Computed values

[DFT (r2SCAN)] orthorhombic Ca₂Au₅Zn₄ intermetallic (Immm): field gradient Vzz (Ca) = 1.26 ×10²¹ V/m², field gradient's asymmetry (Ca) = 0.42, quadrupole coupling size (Ca) = 1.24 MHz, highest NQR line (Ca) = 0.261 MHz, field gradient Vzz (Zn) = -5.15 ×10²¹ V/m², field gradient's asymmetry (Zn) = 0.18
[DFT (r2SCAN)] cubic radium zinc rhenium oxide (Ra₂ZnReO₆) (Fm3̄m): field gradient Vzz (Ra) = 0.00 ×10²¹ V/m², field gradient Vzz (Zn) = 0.00 ×10²¹ V/m², field gradient Vzz (Re) = 0.00 ×10²¹ V/m², field gradient Vzz (O) = 5.38 ×10²¹ V/m², field gradient's asymmetry (O) = 0.00, quadrupole coupling size (O) = 3.33 MHz